{"compound": "AgCuAl2Te4", "space_group": "I-4", "system": "(110) surface, ending in Te over CuAlTe, from the bulk band edges", "method": "r²SCAN+rVV10", "electron affinity [eV]": 3.58}
{"compound": "La₅CuTi₂O₇S₅(101) surface", "space_group": "Pnma", "system": "top layer S (out of LaS), then La (out of LaS) and OS, from the bulk band edges", "method": "r²SCAN", "electron affinity [eV]": 3.48}
{"compound": "BaB12H12", "space_group": "P31c", "system": "(10-10) surface, ending in H (out of BH2) over half a plane of H, BH (out of BH2) and BH, from the bulk band edges", "method": "HSE06", "electron affinity [eV]": 1.44}
{"compound": "CaZn₃(CO₃)₄(112̄3) surface", "space_group": "R32", "system": "top layer O, then 2 O and C, from the bulk band edges", "method": "r²SCAN", "electron affinity [eV]": 2.13}
{"compound": "caesium hexafluorohafnate(011̄1) surface", "space_group": "P3̄m1", "system": "top layer 2 F, then F, from the bulk band edges", "method": "HSE06", "electron affinity [eV]": 0.62}
{"compound": "rock salt magnesium monosulfide(210) surface", "space_group": "Fm3̄m", "system": "top layer a half layer of MgS, then MgS, from the bulk band edges", "method": "r²SCAN", "electron affinity [eV]": 2.27}
{"compound": "YAg₃Te₃(101̄0) surface", "space_group": "R3̄", "system": "top layer a half layer of YAg₃Te₃, then YAg₃Te₃, from the bulk band edges", "method": "r²SCAN+rVV10", "electron affinity [eV]": 3.52}
{"compound": "BaCoOS(010) surface", "space_group": "Cmcm", "system": "top layer S, then Ba, from the bulk band edges", "method": "HSE06", "electron affinity [eV]": 2.85}
{"compound": "Cd₂Zn₂TeSe₃(101) surface", "space_group": "C2", "system": "top layer ZnSe, then Cd₂TeSe, from the bulk band edges", "method": "HSE06", "electron affinity [eV]": 4.29}
{"compound": "BaSi4O9", "space_group": "P321", "system": "(10-10) surface, ending in 2 O over O, from the bulk band edges", "method": "r²SCAN", "electron affinity [eV]": 2.55}
{"compound": "Ti₃O₃N₂(010) surface", "space_group": "Cmcm", "system": "top layer 2 O, then 2 Ti, from the bulk band edges", "method": "r²SCAN", "electron affinity [eV]": 4.83}
{"compound": "ordered GeTe₀.₂₅Se₀.₇₅(010) surface", "space_group": "Pmn2₁", "system": "top layer Ge, then GeTeSe, from the bulk band edges", "method": "r²SCAN+rVV10", "electron affinity [eV]": 3.80}
{"compound": "cubic double perovskite barium magnesium tungstate(111) surface", "system": "top layer a half layer of Mg, then BaO₃, from the bulk band edges", "method": "HSE06", "electron affinity [eV]": 0.53}
{"compound": "Gd2Si2O7", "space_group": "P21/c", "system": "(10-1) surface, ending in O over O, O and O, from the bulk band edges", "method": "r²SCAN", "electron affinity [eV]": 3.15}
{"compound": "CdZnTeSe(010) surface", "space_group": "Cc", "system": "top layer ZnSe, then CdTe, from the bulk band edges", "method": "r²SCAN+rVV10", "electron affinity [eV]": 4.34}
{"compound": "Y2SnTe4", "space_group": "C2/m", "system": "(40-1) surface, ending in half a plane of Sn over Te, from the bulk band edges", "method": "r²SCAN+rVV10", "electron affinity [eV]": 4.03}
{"compound": "Na₄P₄O₈N₄H₄·2H₂O(111̄) surface", "space_group": "C2/c", "system": "top layer H (out of PONH₃), then OH (out of NaO₂NH₂), H (out of NaO₂H), O, NaO₂ (out of NaO₂H), NaONH (out of NaO₂NH₂), PH, Na, PONH₂ (out of PONH₃) and NaPO, from the bulk band edges", "method": "HSE06", "electron affinity [eV]": 0.35}
{"compound": "cesium hexaiodohafnate(331) surface", "space_group": "Fm3̄m", "system": "top layer 2 I (out of CsI₃), then CsI (out of CsI₃) and Hf, from the bulk band edges", "method": "r²SCAN+rVV10", "electron affinity [eV]": 3.66}
{"compound": "YCuOSe(101) surface", "space_group": "P4/nmm", "system": "top layer Y, then CuO, from the bulk band edges", "method": "r²SCAN", "electron affinity [eV]": 1.42}
{"compound": "KNOF2", "space_group": "Pnma", "system": "(100) surface, ending in 2 F over K, from the bulk band edges", "method": "r²SCAN", "electron affinity [eV]": 3.74}
{"compound": "Ti₈O₁₅(12̄0) surface", "space_group": "P1̄", "system": "top layer a half layer of O, then O, O, a half layer of O and 2 O, from the bulk band edges", "method": "r²SCAN+U", "electron affinity [eV]": 4.43}
{"compound": "AgB3O5", "space_group": "Pna21", "system": "(010) surface, ending in BO over O, from the bulk band edges", "method": "r²SCAN", "electron affinity [eV]": 3.95}
{"compound": "GeF2", "space_group": "P212121", "system": "(010) surface, ending in half a plane of Ge over F, F, F, F, 2 Ge and F, from the bulk band edges", "method": "HSE06", "electron affinity [eV]": 1.84}
{"compound": "LaMgB3O7", "space_group": "Cmme", "system": "(221) surface, ending in half a plane of O over B, from the bulk band edges", "method": "HSE06", "electron affinity [eV]": 1.97}